First-principles data

Sc2RuNi [Fm-3m, No. 225], neutral Ni_Ru, 32 atoms per supercell, pure elements as reference; PET-OMat-S (machine-learned potential); energy of formation: 0.16 eV